{"formula": "GaAlO3", "sg": "R32, #155", "xc": "Boltzmann equation in r2SCAN", "κL,max/κL,min at room temperature (r2SCAN, BTE)": 1.10, "smallest principal value of the lattice thermal conductivity tensor at room temperature from the Boltzmann transport equation with r²SCAN [W/mK]": 14.28, "r2SCAN average phonon linewidth-to-frequency ratio at room temperature [%]": 1.3, "average lattice thermal conductivity at room temperature from the Boltzmann transport equation with r2SCAN [W/mK]": 14.76}
{"formula": "Cd2ZnSe2S", "sg": "Cmc2_1, #36", "xc": "HSE", "calculated electronic band gap [eV]": 1.98}